Computed values

Calculations on MgGaP2C2 [Pmm2] with DFT (PBEsol) (remark: doubtful) yield a D(E) averaged from about 0.2 eV below to about 0.2 eV above EF of 0.279 states/eV per atom. With DFT (PBEsol), we obtain for monoclinic Sn3AgAu [C2] (+1.2% [001]/[010] shear strain) a D(E) averaged from about 0.2 eV below to about 0.2 eV above EF of 0.374 states/eV per atom, a strain energy per atom of 0.172 meV atom⁻¹ and a shearing stress (τ) of 0.198 GPa. Calculations on tetragonal Al3Ti [I4/mmm] (at the lattice parameters of CuAl3) with WC yield a D(E) averaged from about 0.2 eV below to about 0.2 eV above EF of 0.646 states/eV per atom and a mean Fermi speed of 3.357 10⁵ m/s. With revTPSS, we obtain for MgCu3O4 [P4mm] a D(E) averaged from about 0.2 eV below to about 0.2 eV above EF of 0.338 states/eV per atom. Calculations on B2 RuTi [Pm-3m] ((110)-plane biaxial strain: -0.8%) with DFT (PBEsol) yield a D(E) averaged from about 0.2 eV below to about 0.2 eV above EF of 0.267 states/eV per atom, a mean Fermi speed of 6.723 10⁵ m/s, a strain energy per atom of 2.343 meV atom⁻¹ and a mean biaxial stress (tension positive) of -3.336 GPa. Calculations on cubic HgCsBr3 [Pm-3m] (external pressure of 0.5 GPa) with DFT (PBEsol) yield a D(E) averaged from about 0.2 eV below to about 0.2 eV above EF of 0.137 states/eV per atom. With DFT (PBE), we obtain for Zr3Ta3Sn4 [Amm2] a D(E) averaged from about 0.2 eV below to about 0.2 eV above EF of 0.415 states/eV per atom. With r2SCAN meta-GGA, we obtain for TaTiSi2 [Cmmm] a D(E) averaged from about 0.2 eV below to about 0.2 eV above EF of 0.473 states/eV per atom. Calculations on L12-ordered PtFe3 ((001)-plane biaxial strain: -1.2%) with r2SCAN meta-GGA yield a D(E) averaged from about 0.2 eV below to about 0.2 eV above EF of 0.900 states/eV per atom, a mean Fermi speed of 3.295 10⁵ m/s, a DOS spin polarization near EF of -72.94 % and a largest atomic spin magnetic moment of 3.012 μ_B. As measured, unstrained PtFe3 (Cu3Au type, Pm-3m) has an ordered moment of 2.7 μB (for Fe, 4.2 K, atomically ordered). With DFT (PBEsol), we obtain for trigonal InAuO2 [P3m1] a D(E) averaged from about 0.2 eV below to about 0.2 eV above EF of 0.394 states/eV per atom and a mean Fermi speed of 2.607 10⁵ m/s. Calculations on WC-type NbN ([0001] axis strained uniaxially by +2%) with LDA+SOC yield a D(E) averaged from about 0.2 eV below to about 0.2 eV above EF of 0.109 states/eV per atom. Calculations on MoSi2-type AlAu2 [I4/mmm] (external pressure of 4 GPa) with WC yield a D(E) averaged from about 0.2 eV below to about 0.2 eV above EF of 0.234 states/eV per atom and a mean Fermi speed of 11.59 10⁵ m/s. Calculations on orthorhombic HfZrSi2 [Pmmn] with PW91 yield a D(E) averaged from about 0.2 eV below to about 0.2 eV above EF of 0.408 states/eV per atom. With DFT (PBE), we obtain for tetragonal PbFe2BaO6 [P4/mmm] (at the lattice parameters of SrFe2PbO6) a D(E) averaged from about 0.2 eV below to about 0.2 eV above EF of 0.220 states/eV per atom, a DOS spin polarization near EF of -13.16 % and a largest atomic spin magnetic moment of 2.779 μ_B. Calculations on Heusler-type Mn3Si with DFT (PBEsol) (remark: doubtful) yield a D(E) averaged from about 0.2 eV below to about 0.2 eV above EF of 0.932 states/eV per atom, a mean Fermi speed of 1.799 10⁵ m/s, a DOS spin polarization near EF of 75.86 %, a largest atomic spin magnetic moment of 2.240 μ_B, a directionally averaged bare plasma frequency of 3.007 eV and a (ρλ)_avg over directions of 11.25 10⁻¹⁶ Ω m². As measured, it has an ordered moment of 1.7 μB (DO3, for Mn, B site, neutron diffraction). With DFT (PBE), we obtain for orthorhombic SnIn [Cmme] a D(E) averaged from about 0.2 eV below to about 0.2 eV above EF of 0.470 states/eV per atom and a mean Fermi speed of 10.11 10⁵ m/s. Calculations on hexagonal MoP [P-6m2] (-3% axial strain along [11-20] at fixed cross-section) with DFT-LDA yield a D(E) averaged from about 0.2 eV below to about 0.2 eV above EF of 0.352 states/eV per atom, a mean Fermi speed of 6.726 10⁵ m/s, a strain energy per atom of 15.83 meV atom⁻¹ and a uniaxial stress (+ tensile, − compressive) of -12.40 GPa. With DFT (PBE), we obtain for tetragonal RuHfSr2O6 [I4/m] (+2.4% axial strain along [110] at fixed cross-section) a D(E) averaged from about 0.2 eV below to about 0.2 eV above EF of 0.288 states/eV per atom, a DOS spin polarization near EF of -98.56 %, a largest atomic spin magnetic moment of 1.404 μ_B, a strain energy per atom of 6.544 meV atom⁻¹ and a uniaxial stress (+ tensile, − compressive) of 6.745 GPa. With optB88-vdW, we obtain for hexagonal MoHfS4 [P-6m2] (remark: doubtful) a D(E) averaged from about 0.2 eV below to about 0.2 eV above EF of 0.126 states/eV per atom. With DFT (PBEsol), we obtain for LaBiFe2O6 [R32] (no spin) a D(E) averaged from about 0.2 eV below to about 0.2 eV above EF of 1.205 states/eV per atom and a relative energy vs. the run started from ferromagnetic order of 379.2 meV per Fe atom. With DFT (PBE), we obtain for monoclinic Ni2Co2GeSi3 [Pm] (at the lattice parameters of Co2Pt2GeSi3) a D(E) averaged from about 0.2 eV below to about 0.2 eV above EF of 0.414 states/eV per atom. Calculations on hexagonal Nb2MoCN2 [P-6m2] with SCAN yield a D(E) averaged from about 0.2 eV below to about 0.2 eV above EF of 0.285 states/eV per atom. With DFT (PBE), we obtain for Cu3Au-type Pb3Na a D(E) averaged from about 0.2 eV below to about 0.2 eV above EF of 0.503 states/eV per atom. With r2SCAN meta-GGA, we obtain for a sheet of NbSSe (-3% biaxial strain in its plane) a D(E) averaged from about 0.2 eV below to about 0.2 eV above EF of 0.838 states/eV per atom.